When wurtzite AlSb [P63mc] is calculated with a fit to the RPA's screening (on r²SCAN's bands), the inverse screening length is 1.13 Å⁻¹.